compound	system	method	result
4H-silicon carbide	boron–oxygen complex (B_Si–O_i), 4H polytype, charge 0, C1 but nearly Cs symmetry, local vibrational mode: the highest of 3, shared by the defect's O and B	DFT-r2SCAN	proportion of the vibrational mode's kinetic energy localised on the boron of the defect 0.51; proportion of the vibrational mode's kinetic energy localised on the oxygen of the defect 0.43; mode KE fraction on one C (1.45 Å from defect O) 0.04; angle of the mode eigenvector to the crystallographic c axis at the defect's boron atom 69 degrees
monoclinic zirconium oxide	silicon–fluorine complex (Si_Zr–F_i), charge -1, C1 symmetry, local vibrational mode: the 3rd highest of 4	DFT-r2SCAN	squared amplitude of the normalised mass-weighted eigenvector on one O atom at a distance of 1.60 Å from the defect Si 0.42; proportion of the vibrational mode's kinetic energy localised on the silicon of the defect 0.25; squared amplitude of the normalised mass-weighted eigenvector on one O atom at a distance of 1.59 Å from the defect Si 0.13; proportion of the vibrational mode's kinetic energy localised on the fluorine of the defect 0.11; squared amplitude of the normalised mass-weighted eigenvector on one O atom at a distance of 1.62 Å from the defect Si 0.07